r²SCAN+rVV10 run on a-Al2O3 functionalized with OH at 7.2 groups/nm², surface O atom (bonded to Al, and to Ta of the adsorbate; accepting an H bond from O; 0.3 Å below the adsorbate-free surface's top heavy atom) beside reacted Ta(NtBu)(NEt2)3 (turned into C16H41N4Ta (with H2 from the slab, on O)), surface concentration Γ = 0.45 nm⁻² (remark: one small patch, and a learned potential made the glass; the surface is metastable, as it has a lower form; other products may be lower) finished: oxygen–aluminum bond length = 1.75 Å, oxygen–tantalum bond distance to the adsorbate = 1.97 Å, H···A hydrogen-bond length (accepted from O) = 2.17 Å